| formula | system | theory | remark | log10 of the net turnover frequency in s⁻¹ at 150 °C, neglecting competing reactions | log10 of the net turnover frequency in s⁻¹ at 250 °C, neglecting competing reactions | log10 of the net turnover frequency in s⁻¹ at 350 °C, neglecting competing reactions |
|---|---|---|---|---|---|---|
| amorphous SiO₂ with 4.1 OH/nm² | reaction O-[C4H12NSi]* + Hf(OtBu)4 → O-Hf(OtBu)3* + [C4H12NSi]OtBu (Hf(OtBu)4 = tetrakis(tert-butoxo)hafnium) at a full inhibitor layer of bis(dimethylamino)dimethylsilane (bound by SiMe2(NMe2)2 + H* → SiC4H12N* + C2H7N; 2.1 per nm²), 1.45 nm² cell, gas at 10 Pa | transition-state theory on r²SCAN+rVV10 | not checked against measurements; crowded by its periodic images; one patch of a glass that a learned potential made; the slab has a lower form; with estimated vibrations | -31.0 | -26.3 | -23.0 |